aqueous cleavage of the Si-O bond of Si(OH)2-O in the ring Si(OH)2O(Si(OH)2O)2 (a cluster model of strained SiO2) by HF2⁻, 3 additional explicit H₂O, etchant at 1 mol L⁻¹, associative reaction path; ωB97M-V/SMD//B3LYP-D4 (remark: this method missed its lab check); ΔG‡(25 °C, largest rise from reactants or any earlier minimum) 48.5 kJ mol⁻¹; log10 k (Eyring, per bond, k in s⁻¹, 25 °C, 1 M etchant) 4.3; log10 of the bimolecular Eyring rate constant per bond (L mol⁻¹ s⁻¹, 25 °C, dilute limit) 7.7